Compound  Space group  System  Functional  Work function [eV]  experimental value
Al4PdY5(001)  P4/mmm, no. 123  terminated by Al over Y, Al, Y and Pd  r2SCAN meta-GGA  3.96  -
CaGePRu2(001)  I4mm, no. 107  terminated by half a layer of Ca over P  r2SCAN meta-GGA  1.51  -
CdGe2Ho2(110)  P4/mbm, no. 127  terminated by Ge over Ho2Ge2  r2SCAN meta-GGA  4.38  -
PSi2Ti6(0001)  P-62m, no. 189  terminated by Ti3P over Ti3Si2  r2SCAN meta-GGA  2.83  -
N4SSr8(100)  F-43m, no. 216  terminated by 2 Sr over 2 N  r²SCAN+rVV10  2.57  -
Co4Fe3Ge(101)  P4/mmm, no. 123  terminated by FeGe over 2 Co  r2SCAN meta-GGA  4.30  -
HfIn(100)  P4/mmm, no. 123  terminated by In over Hf  r2SCAN meta-GGA  4.15  -
hexagonal B2Ta(0001)  -  terminated by Ta over 2 B  r2SCAN meta-GGA  4.81  B2Ta (P6/mmm): work function 4.09 eV (298 K)
GeS5Sc6(010)  C2/m, no. 12  terminated by Sc2S2 over Sc2GeS  r2SCAN meta-GGA  2.89  -
Ba2CoRhGa6  R-3m  (01-12) surface, ending in 2 Ga over CoRh  r2SCAN meta-GGA  4.51  -
Ag2O11Te4(100)  P-1, no. 2  terminated by O (out of AgTeO4) over half a layer of Ag2Te2, O, O, AgTeO3 (out of AgTeO4) and 3 O  r2SCAN meta-GGA  5.99  -
SiTa2V3(11-20)  P63/mmc, no. 194  terminated by Ta2VSi over 2 V  r2SCAN meta-GGA  3.91  -
Co4Fe3Ga(100)  P4/mmm, no. 123  terminated by FeCo2Ga over Fe2Co2  r2SCAN meta-GGA  4.63  -
Al20Cr2Y(111)  Fd-3m, no. 227  terminated by Y over 3 Al  r2SCAN meta-GGA  3.94  -
La6FeCoIn2  I4mm  (101) surface, ending in La3In over Fe  r2SCAN meta-GGA  2.93  -
IrSi2Sr(010)  Cmcm, no. 63  terminated by Si over Si  r2SCAN meta-GGA  5.28  -
chalcopyrite Ga0.5Al0.5N(101)  -  terminated by half a layer of N over Ga  r2SCAN meta-GGA  5.80  -
Ge2Mn2U(101)  I4/mmm, no. 139  terminated by Mn over Ge  r2SCAN meta-GGA  4.66  -
BaCuIr2(0001)  R3m, no. 160  terminated by half a layer of Ba over Cu  r2SCAN meta-GGA  2.14  -
ThZn4(001)  I4/mmm, no. 139  terminated by Zn over 2 Zn  r2SCAN meta-GGA  4.17  -
S24Zr13(110)  P-1, no. 2  terminated by Zr over 12 S  r2SCAN meta-GGA  4.18  -
Ge3LaV(10-11)  P63/mmc, no. 194  terminated by Ge over La  r2SCAN meta-GGA  3.52  -
CrDyO4(101)  I41/amd, no. 141  terminated by Dy over O  r2SCAN meta-GGA  3.35  -
Rh2ScSi2(001)  I4/mmm, no. 139  terminated by Si over 2 Rh  r2SCAN meta-GGA  4.66  -
As2BaOTi2(101)  P4/mmm, no. 123  terminated by TiO over As  r2SCAN meta-GGA  2.84  -
AsPU(001)  P4/nmm, no. 129  terminated by half a layer of As over U  r2SCAN meta-GGA  4.49  -
Gd3I3Mn(10-1)  P21/m, no. 11  terminated by I over I and Gd  r²SCAN+rVV10  3.63  -
Dy4MgRh(110)  F-43m, no. 216  terminated by Mg over Rh, 5 Dy and Dy6Mg2Rh2  r2SCAN meta-GGA  3.32  -
Co3Ge4  C2/m  (010) surface, ending in Co3Ge4 over Co3Ge4  r2SCAN meta-GGA  4.58  -
B6RhSc2(010)  Pbam, no. 55  terminated by B over B and Sc  r2SCAN meta-GGA  4.09  -
YPt2In  P63/mmc  (10-12) surface, ending in Pt over YPt  r2SCAN meta-GGA  3.80  -
Heusler FeRu2Sn(100)  -  terminated by FeSn over 2 Ru  r2SCAN meta-GGA  3.87  -